| compound | symmetry | case | theory | remark | result |
|---|---|---|---|---|---|
| Mn2IrN | P-6m2 | - | r2SCAN | doubtful: a missing or small moment may come from starting with too little spin, or none | DOS within ~0.2 eV of EF 0.970 states/eV per atom |
| In7P6As | R3m, no. 160 | Pb atom occupying an In lattice site (site 2 of 7), 1 in 21 | r2SCAN | - | lattice parameter a 4.217 angstrom; lattice constant c 72.16 angstrom; mean dopant-site bond length (CN = 4) 2.697 angstrom; relative change in volume per atom 1.282 % |
| Ca2Sc3InO8 | Cm, no. 8 | - | r2SCAN | doubtful | direction-averaged hole mass mh (harmonic mean) 1.475 mₑ |
| K2BaCd2Te4 | C2/m, no. 12 | - | PBEsol | without LO-TO splitting | highest optical phonon frequency at Γ 160 cm⁻¹ |
| Ti3Rh2Pt2 | C2/m | - | PBEsol | - | incompressibility 217 GPa |
| FeCo5Al6 (010) surface | Cmmm, no. 65 | 6.0 Å film | WC | doubtful: it includes the strain energy of another functional's geometry | specific surface energy 2.61 J/m² |
| AlBN2 (100) surface | P-4m2, no. 115 | 9.8 Å film | PET-OMat-S (machine-learned potential) | - | specific surface energy 1.79 J/m² |
| In3Al2AsSb4 (100) surface | I-4m2, no. 119 | 8.9 Å film | r2SCAN | - | electron affinity 3.98 eV |
| CaZnSi | P63/mmc, no. 194 | - | r²SCAN+rVV10 | - | DOS within ~0.2 eV of EF 0.200 states/eV per atom |
| Pb2Bi2S3Po2 | P-3m1, no. 164 | - | r²SCAN+rVV10 | - | lattice parameter a 4.273 angstrom; lattice constant c 17.02 angstrom |
| MgCdSeTe | R3m, no. 160 | - | r²SCAN+D3(BJ)-ATM | - | direction-averaged hole mass mh (harmonic mean) 0.316 mₑ |
| Pd7In | Fm-3m, no. 225 | Zn atom occupying an In lattice site, 1 in 4 | optB88-vdW | doubtful: it includes the strain energy of another functional's geometry | substitution energy 0.38 eV |
| L12 Pt3Ag | - | Zr atom occupying a Pt lattice site, 1 in 24 | HSE06 | doubtful | substitution energy -3.92 eV |
| SrTeO4 | C2/c, no. 15 | neutral Sr-on-Te antisite, 24-atom cell, from the pure elements | revTPSS | doubtful: it includes the strain energy of another functional's geometry | E_form 3.22 eV |
| KNa2Cu3P2 | R-3m | neutral P vacancy, 32-atom cell | r2SCAN | - | mean radial displacement of the defect's first coordination shell (positive outward) 0.024 angstrom; greatest distance moved by any host atom 0.274 angstrom |
| Co7Al | Fm-3m, no. 225 | neutral B interstitial, 32-atom cell, Al-rich | PET-OMat-S (machine-learned potential) | - | E_form 0.49 eV |
| CaLaY2Ru | P4/mmm | neutral Y vacancy (site 1 of 2), 30-atom cell, from the pure elements | HSE06 | doubtful: it includes the strain energy of another functional's geometry | E_form 2.02 eV |
| Ga5Al3As6Sb2 | Pm | Sn substituting for Sb (next to 1 Al and 3 Ga), 1 in 4 | HSE06 | - | calculated largest gap near EF 0.623 eV; calculated E_gap (HOMO-LUMO) 0.000 eV |
| Ta6S11Br | P31m, no. 157 | close pair | MACE-MPA-0 (machine-learned potential) | doubtful: it includes the strain energy of another functional's geometry | energy of the pair relative to the two isolated defects 0.127 eV |
| LaAgCdP2 | P3m1, no. 156 | neutral Cd monovacancy, 45-atom cell | r²SCAN+D3(BJ)-ATM | - | calculated largest gap near EF 0.908 eV; calculated E_gap (HOMO-LUMO) 0.000 eV |
| Sc2Se3 | R-3m, no. 166 | - | vdW-DF | - | direction-averaged hole mass mh (harmonic mean) 0.749 mₑ |
| UNi4Zn | F-43m | - | rMS-RPBEl | - | DOS within ~0.4 eV of EF 1.396 states/eV per atom |
| GaAl5PAs5 | R3, no. 146 | neutral Al monovacancy (site 3 of 3), 24-atom cell | r2SCAN | - | mean radial displacement of the defect's first coordination shell (positive outward) -0.121 angstrom; greatest distance moved by any host atom 0.166 angstrom |
| BaAu4In6 | P-6m2, no. 187 | - | r2SCAN | - | lattice parameter a 8.224 angstrom; lattice constant c 4.420 angstrom |
| NbW | Cmmm | (010) surface, 11.3 Å film | r²SCAN+rVV10 | - | WF 4.76 eV |
| In2Ga2P3Sb | Pm, no. 6 | Se atom occupying a Sb lattice site, 1 in 4 | PET-OMAD-S (machine-learned potential) | - | substitution energy -1.42 eV |
| VPt4 (100) surface | I4/m, no. 87 | 9.2 Å film | r2SCAN | - | calculated band gap 0.00 eV |
| CoCu3In6 | P3m1 | (11-20) surface, 6.7 Å film | r2SCAN | - | specific surface energy 0.80 J/m² |
| Na2ZrSe3 | C2/m | (010) surface, 6.0 Å film | mBEEF | - | ionization potential 5.87 eV |
| Ca3Ga2Ge4 (010) surface | C2/m, no. 12 | 4.1 Å film | HISS | doubtful: it includes the strain energy of another functional's geometry | specific surface energy 0.89 J/m² |
| CaMgSb2 | - | (100) film, about 9 Å thick ({100} on the underlying tetragonal axes), with Cd for the outermost Mg | HSE06 | - | electron affinity 3.76 eV |
| Na3Ba3PBi2 (10-10) surface | P-62m, no. 189 | 21.7 Å film | HISS | - | ionization potential 3.22 eV |